Computed values

ZnInGaSnN4 (space group Pm) / DFT (PBEsol) / shear modulus (Hill average): 66.44 GPa / Young's modulus (Hill average): 173.3 GPa / highest zone-centre vibration of the computed cell: 654.2 cm⁻¹ / energy of mixing from ZnGa2SnN4 and ZnIn2SnN4 in the Pmm2 structure: 5.543 meV/atom / Poisson's ratio (Hill average): 0.304 / longitudinal speed of sound in a polycrystal: 5.993 km/s
KNa2PO4 (space group I-42m) / DFT (PBEsol) / shear modulus (Hill average): 23.72 GPa / Young's modulus (Hill average): 61.27 GPa / elastic constant C11: 111.6 GPa / elastic constant C12: 22.17 GPa / elastic constant C13: 38.10 GPa
Hg3Zn4Te7 (mercury zinc telluride) (space group I-4m2) / Stillinger-Weber (force field) / shear modulus (Hill average): 17.12 GPa / Young's modulus (Hill average): 45.86 GPa / elastic constant C11: 76.75 GPa / elastic constant C12: 30.83 GPa / elastic constant C13: 37.45 GPa / elastic constant C33: 64.54 GPa
Co4HfZrSi4 (space group Cmmm) / MACE-MPA-0 (machine-learned potential) / shear modulus (Hill average): 101.0 GPa / Young's modulus (Hill average): 257.1 GPa / Poisson's ratio (Hill average): 0.273 / longitudinal speed of sound in a polycrystal: 6.534 km/s / transverse speed of sound in a polycrystal: 3.649 km/s / elastic Debye temperature: 507.6 K
Mg2CdTeSe2 (space group Cc) / SevenNet-0 (machine-learned potential) / shear modulus (Hill average): 14.04 GPa / Young's modulus (Hill average): 37.70 GPa / highest zone-centre vibration of the computed cell: 259.4 cm⁻¹ / energy of mixing from Mg2CdTe3 and Mg2CdSe3 in the Cc structure: 13.50 meV/atom / Poisson's ratio (Hill average): 0.343 / longitudinal speed of sound in a polycrystal: 3.775 km/s
Al5P4Sb (space group Imm2) / GFN1-xTB (tight binding) / shear modulus (Hill average): 34.07 GPa / Young's modulus (Hill average): 88.17 GPa / Poisson's ratio (Hill average): 0.294 / Vickers hardness (empirical estimate): 5.145 GPa / longitudinal speed of sound in a polycrystal: 6.367 km/s / transverse speed of sound in a polycrystal: 3.440 km/s
CaPtSn2Si (calcium platinum tin silicide) (space group I4mm) / PET-OMat-S (machine-learned potential) / shear modulus (Hill average): 16.02 GPa / Young's modulus (Hill average): 44.70 GPa / elastic constant C11: 82.54 GPa / elastic constant C12: 59.84 GPa / elastic constant C13: 65.91 GPa / elastic constant C33: 94.88 GPa
TaMoRu4Pt2 intermetallic (space group I4/mmm) / SevenNet-l3i5 (machine-learned potential) / shear modulus (Hill average): 74.54 GPa / Young's modulus (Hill average): 204.6 GPa / elastic constant C11: 366.2 GPa / elastic constant C12: 184.5 GPa / elastic constant C13: 243.2 GPa / elastic constant C33: 333.0 GPa
AgTeF6 (space group Fm-3m) / SevenNet-0 (machine-learned potential) / shear modulus (Hill average): 9.69 GPa / Young's modulus (Hill average): 26.46 GPa / elastic constant C11: 63.81 GPa / elastic constant C12: 17.12 GPa / elastic constant C44: 4.87 GPa / Poisson's ratio (Hill average): 0.365
Mg2Ni intermetallic (space group I4/mcm) / SevenNet-l3i5 (machine-learned potential) / shear modulus (Hill average): 25.17 GPa / Young's modulus (Hill average): 67.59 GPa / elastic constant C11: 102.3 GPa / elastic constant C12: 67.70 GPa / elastic constant C13: 51.24 GPa / elastic constant C33: 101.8 GPa
Ti3CuN2 (titanium copper nitride) (space group P63/mmc) / PET-MAD-S 1.6 (machine-learned potential) / shear modulus (Hill average): 85.22 GPa / Young's modulus (Hill average): 221.8 GPa / elastic constant C11: 341.6 GPa / elastic constant C12: 116.1 GPa / elastic constant C13: 123.9 GPa / elastic constant C33: 273.9 GPa
CdSn4S5 (space group I4) / SevenNet-l3i5 (machine-learned potential) / shear modulus (Hill average): 13.71 GPa / Young's modulus (Hill average): 36.57 GPa / elastic constant C11: 85.31 GPa / elastic constant C12: 24.42 GPa / elastic constant C13: 12.06 GPa / elastic constant C33: 66.56 GPa
Hf4ZrN4 (space group I4/m) / SevenNet-l3i5 (machine-learned potential) / shear modulus (Hill average): 104.2 GPa / Young's modulus (Hill average): 267.2 GPa / elastic constant C11: 343.9 GPa / elastic constant C12: 139.9 GPa / elastic constant C13: 123.1 GPa / elastic constant C33: 380.1 GPa
Na3Ag2AuF6 (sodium silver gold fluoride) (space group C2/m) / PET-MAD-S 1.6 (machine-learned potential) / shear modulus (Hill average): 7.37 GPa / Young's modulus (Hill average): 20.79 GPa / highest zone-centre vibration of the computed cell: 521.2 cm⁻¹ / Poisson's ratio (Hill average): 0.410 / longitudinal speed of sound in a polycrystal: 2.974 km/s / transverse speed of sound in a polycrystal: 1.159 km/s
W8Al3Ga (space group Immm) / DFT (PBEsol) / shear modulus (Hill average): 94.83 GPa / Young's modulus (Hill average): 250.0 GPa / highest zone-centre vibration of the computed cell: 348.4 cm⁻¹ / energy of mixing from W2Al and W2Ga in the I4/mmm structure: -0.008 meV/atom / Poisson's ratio (Hill average): 0.318 / longitudinal speed of sound in a polycrystal: 4.931 km/s
RuCu3 intermetallic (space group I4/mmm) / PET-MAD-S 1.6 (machine-learned potential) / shear modulus (Hill average): 57.29 GPa / Young's modulus (Hill average): 155.3 GPa / elastic constant C11: 214.3 GPa / elastic constant C12: 152.6 GPa / elastic constant C13: 166.5 GPa / elastic constant C33: 209.7 GPa
Hg2SiGePAs3 (space group P1) / PET-OMat-S (machine-learned potential) / shear modulus (Hill average): 28.89 GPa / Young's modulus (Hill average): 74.11 GPa / Poisson's ratio (Hill average): 0.283 / longitudinal speed of sound in a polycrystal: 3.889 km/s / transverse speed of sound in a polycrystal: 2.140 km/s / elastic Debye temperature: 243.1 K
K4LiI5 (potassium lithium iodide) (space group R-3m) / MACE-MPA-0 (machine-learned potential) / shear modulus (Hill average): 4.42 GPa / Young's modulus (Hill average): 11.94 GPa / elastic constant C11: 16.82 GPa / elastic constant C12: 12.59 GPa / elastic constant C13: 9.78 GPa / elastic constant C33: 21.03 GPa
In3AlSb3As (space group Cm) / PET-OMat-S (machine-learned potential) / shear modulus (Hill average): 22.07 GPa / Young's modulus (Hill average): 56.40 GPa / Poisson's ratio (Hill average): 0.278 / Vickers hardness (empirical estimate): 3.333 GPa / longitudinal speed of sound in a polycrystal: 3.745 km/s / transverse speed of sound in a polycrystal: 2.078 km/s
VB2F8 (space group C2/m) / rVV10 / shear modulus (Hill average): 8.40 GPa / Young's modulus (Hill average): 21.79 GPa / largest spin moment on one atom: 2.416 μB / Poisson's ratio (Hill average): 0.296
Mn3Mo intermetallic (space group Immm) / SevenNet-0 (machine-learned potential) (remark: doubtful: it relaxed to a cell whose proportions differ from the given one's by over 8%) / shear modulus (Hill average): 36.16 GPa / Young's modulus (Hill average): 103.3 GPa / Poisson's ratio (Hill average): 0.428 / longitudinal speed of sound in a polycrystal: 5.703 km/s / transverse speed of sound in a polycrystal: 2.017 km/s / elastic Debye temperature: 296.6 K
chalcopyrite CuInS2 (space group I-42d) / DFT (PBEsol) / shear modulus (Hill average): 26.54 GPa / Young's modulus (Hill average): 71.29 GPa / elastic constant C11: 96.12 GPa / elastic constant C12: 64.67 GPa / elastic constant C13: 65.73 GPa / elastic constant C33: 97.11 GPa
BaBi (space group P-62m) / DFT (PBEsol) / shear modulus (Hill average): 13.06 GPa / Young's modulus (Hill average): 33.99 GPa / elastic constant C11: 43.11 GPa / elastic constant C12: 25.53 GPa / elastic constant C13: 18.54 GPa / elastic constant C33: 45.21 GPa
Ni2GeSb (space group P-6m2) / PET-OMat-S (machine-learned potential) / shear modulus (Hill average): 43.13 GPa / Young's modulus (Hill average): 115.9 GPa / elastic constant C11: 164.0 GPa / elastic constant C12: 110.2 GPa / elastic constant C13: 91.16 GPa / elastic constant C33: 197.3 GPa